{"compound": "OH-terminated amorphous HfO₂ (6.7 OH nm⁻²)", "system": "reaction Ru(tmm)(CO)3 → Ru(tmm)(CO)2* + CO (Ru(tmm)(CO)3 = tricarbonyl(trimethylenemethane)ruthenium) at a full inhibitor layer of (dimethylamino)trimethylsilane (bound by SiMe3(NMe2) + H* → SiC3H9* + C2H7N; 2.5 per nm²), less one molecule per cell,, 1.19 nm² surface unit cell", "method": "r2SCAN+rVV10", "remark": "not checked against measurements; one patch of a glass that a learned potential made", "reaction energy (from the separated reactants to the adsorbed products) [eV]": 0.53, "reaction energy (from the separated reactants to the separated products) [eV]": 0.79}
{"compound": "[Ga(HS)(H₂O)₅]²⁺(aq)", "system": "octahedral, singlet; ligand, in any protonation state: sulfide", "method": "B3LYP-D4/C-PCM with 12 explicit outer waters", "mean bond length from Ga to HS [Å]": 2.343, "mean bond length from Ga to water [Å]": 2.033, "number of hydrogen bonds donated to the outer waters": 9, "number of hydrogen bonds accepted from the outer waters": 1}
{"compound": "the aqueous equilibrium [TaO(OH)3(H2O)2] + NO3⁻ + H⁺ ⇌ [Ta(NO3)(OH)4(H2O)] + H2O", "system": "ligand, in any protonation state: nitrate", "method": "ωB97M-V/SMD//B3LYP-D4 with 12 explicit outer waters plus a DLPNO-CCSD(T) correction found without them", "remark": "not checked against measurements, and ωB97M-V/SMD's mean absolute error on binding constants is 1.8 log units", "log10 of the equilibrium constant at 25 °C": -1.0}
{"compound": "host Zn-O bond close to the interface of an amorphous Al₂O₃ film on amorphous In₃GaZn₂O₈", "system": "0.6 Å into the amorphous In3GaZn2O8 from interface 2, total charge 0, reaction: Zn-O + H2 → Zn-H + H-O", "method": "r2SCAN meta-GGA", "remark": "one path at one site in one model; may include a change elsewhere in the stack; the reactants have a lower arrangement; only H's modes are counted; not checked against measurements", "zero-point correction to the forward barrier (with hydrogen) [eV]": -0.041, "zero-point correction to the forward barrier (with deuterium) [eV]": -0.029, "zero-point correction to the reverse barrier (with hydrogen) [eV]": -0.056, "zero-point correction to the reverse barrier (with deuterium) [eV]": -0.039, "zero-point correction to the reaction energy (with hydrogen) [eV]": 0.014, "zero-point correction to the reaction energy (with deuterium) [eV]": 0.010}
{"compound": "Al₂O₃ (amorphous, bare surface)", "system": "reaction Hf(NEtMe)4 → Hf(NEtMe)3* + NEtMe* (Hf(NEtMe)4 = tetrakis(ethylmethylamido)hafnium), 1.11 nm² surface unit cell, gas-phase pressure of 10 Pa", "method": "transition-state theory on rev-vdW-DF2//r2SCAN+rVV10", "remark": "this method missed its lab check on sticking probabilities; an unconfirmed saddle; crowded by its periodic images; includes a rearrangement of the surface; one patch of a glass that a learned potential made; the product can fall back, so it assumes a further step that takes 1 s; with estimated vibrations", "log10 of the net rate per site in s⁻¹, ignoring competing reactions (150 °C)": -11.3, "log10 of the net rate per site in s⁻¹, ignoring competing reactions (250 °C)": -8.9, "log10 of the net rate per site in s⁻¹, ignoring competing reactions (350 °C)": -7.2, "log10 of the net rate per site in s⁻¹, ignoring competing reactions (450 °C)": -6.1}
{"compound": "atomic fluorine incorporated interstitially just below the Si-terminated (111) facet of C54 TiSi₂", "system": "axes a < b < c, the most weakly bound atom of an adsorbed layer of 10.3 F atoms/nm² (7 per cell), with the others left on the surface, most stable site 2.15 to 4.3 Å deep", "method": "RPBE on rescaled rev-vdW-DF2 geometries", "remark": "the same calculation in rev-vdW-DF2 missed its lab check on pure metals; the clean surface is partly reconstructed; the layer reconstructs the surface, and other reconstructions may be lower; metastable, as a structure with a displaced host atom lies lower", "energy relative to F on the surface [eV]": 4.17}
{"compound": "bare (110) face of tungsten", "system": "reaction CF3C2H4SH → C3H4F3S* + H* (by S-H scission), 1.13 nm² surface unit cell, gas-phase pressure of 10 Pa", "method": "transition-state theory on rev-vdW-DF2//r2SCAN+rVV10", "remark": "this method missed its lab check on sticking probabilities; an upper limit; no saddle was found", "log10 of the net rate per site in s⁻¹, ignoring competing reactions (150 °C)": 4.4, "log10 of the net rate per site in s⁻¹, ignoring competing reactions (250 °C)": 4.3, "log10 of the net rate per site in s⁻¹, ignoring competing reactions (350 °C)": 4.3, "log10 of the net rate per site in s⁻¹, ignoring competing reactions (450 °C)": 4.2}
{"compound": "sinoite (Si₂ON₂)", "system": "substitutional tantalum impurity at the silicon site, at the chemical-potential limit giving the lowest formation energy, Δμ(Ta) = -1.46 eV, Δμ(Si) = -1.41 eV (elemental references)", "method": "r2SCAN with HSE06 band edges", "remark": "not converged with the cell's size; not checked against measurements", "formation energy with Fermi level at valence band top (charge +1) [eV]": -0.85, "formation energy with Fermi level at valence band top (charge 0) [eV]": 3.00, "formation energy with Fermi level at valence band top (charge -1) [eV]": 8.35, "formation energy with Fermi level at valence band top (charge -2) [eV]": 13.19, "formation energy with Fermi level in mid gap [eV]": 2.45}